| crystal | symmetry | case | functional | formation enthalpy [eV] |
|---|---|---|---|---|
| ordered Ge0.25Si0.75O2 | P-4 | neutral vacant silicon site (site 2 of 2), vs. pure elements, 24 atoms/cell | PBEsol | 16.7 |